Simulation summary

| Crystal | Space group | Case | Theory | Cell volume per atom [Å³ per atom] |
|---|---|---|---|---|
| rhombohedral AsPZr$_2$ | R3m, No. 160 | - | r2SCAN | 19 |
| trigonal CoCu$_2$Sn$_2$ | P3m1, No. 156 | P = 16 GPa | r2SCAN+rVV10 | 14 |
| orthorhombic Al$_3$Co$_2$Cu$_3$NiZn$_3$ | Cmm2, No. 35 | - | r2SCAN+rVV10 | 12 |
| Co3Si | P63/mmc | +2.4% uniaxial strain along [0001] | HISS | 10 |
| rhombohedral Ge$_4$SiSn$_5$ | R3m, No. 160 | - | MACE-MPA-0 (machine-learned potential) | 29 |
| orthorhombic MoNi | Pmma, No. 51 | - | PET-MAD-S 1.6 (machine-learned potential) | 13 |
| tetragonal HfS$_8$Si$_2$Ti | I$\bar{4}$m2, No. 119 | - | r2SCAN | 20 |
| rhombohedral Ge$_7$Si$_3$ | R3m, No. 160 | +1% (0001) biaxial strain | r2SCAN+SOC | 22 |